DFT results

Y₂CoZn in Fm-3m, Ni at the Co position, 1 in 8 | PBEsol | near-Fermi-level density of states (DOS, window half-width ≈ 0.4 eV): 0.721 states/eV per atom